Compound & Space group & Method & Calculated SOC-corrected minimum direct gap [eV] \\
\hline
potassium barium lead fluoride (K$_{2}$BaPbF$_{6}$) & P2$_{1}$/c, no. 14 & DFT (r2SCAN) & 4.70 \\
TlUO2(HSeO3)(SeO3) & P21/c & DFT (r2SCAN) & 2.17 \\
AuPaBr6 & P-1 & r2SCAN+rVV10 & 1.45 \\
BaSb2P & C2/m & r2SCAN+rVV10 & 0.58 \\
TlGa4I5 & Immm & r2SCAN+rVV10 & 1.49 \\
calcium gold phosphide (Ca$_{2}$AuP) & R$\bar{3}$m, no. 166 & r2SCAN+rVV10 & 0.57 \\
sodium lead gallium iodide (NaPb$_{2}$GaI$_{6}$) & R3, no. 146 & r2SCAN+rVV10 & 1.47 \\
tantalum iridium tin germanide (Ta$_{2}$Ir$_{2}$SnGe) & Pm, no. 6 & DFT (r2SCAN) & 1.23 \\